DFT results

| compound | space group | system | theory | remark | result |
|---|---|---|---|---|---|
| ordered Ta0.5Nb0.5 | Pm-3m | - | DFT-PBEsol | - | density 12.93 g/cm³; mean distance to the nearest neighbour 2.837 Å; mean distance from Ta to its 8 nearest neighbours 2.837 Å; mean distance from Nb to its 8 nearest neighbours 2.837 Å |
| ZnN2H4Se | P2_1 | Zn-site In (InZn), 1/4 substitution | DFT-r2SCAN | - | calculated widest gap near the Fermi level 1.886 eV; calculated gap between filled and empty levels 0.000 eV |
| Ni3Pt | P4/mmm | (110) facet, thickness t = 3.7 Å | DFT-PBEsol | - | density of states within about 0.2 eV of the Fermi level 1.653 states/eV per atom; spin polarisation near the Fermi level -68.27 %; largest spin moment on one atom 0.799 μB |
| NbTiGe4 | F222 | (110) facet, thickness t = 4.4 Å | DFT-PBE | - | work function 4.09 eV |
| PbSiS3 | R3c | Bi substituting for Si, 25% Bi | DFT-PBEsol | - | calculated widest gap near the Fermi level 1.363 eV; calculated gap between filled and empty levels 0.000 eV |
| SrF2 | - | (110) film, about 8 Å thick | DFT-PBE | - | electron affinity 0.98 eV |
| Ge3C | P3m1 | (11-20) facet, thickness t = 7.1 Å | DFT-PBE | - | electron affinity 4.30 eV |
| WC-type TaN | - | (11-20) facet, thickness t = 8.9 Å | AM05 | doubtful: it includes the strain energy of another functional's geometry | surface energy 3.35 J/m² |